Calculated properties

## Pt7Cu (space group Fm-3m)
BEEF-vdW results
electronic density of states near the Fermi level (within about 0.4 eV): 1.271 states/eV per atom